Crystal & Space group & Theory & Energy of mixing from Cs4SnGeCl12 and Cs4SnGeI12 in the R-3m structure [meV/atom] \\
\hline
SnCs4GeI7Cl5 & P1 & r2SCAN meta-GGA & 23.97 \\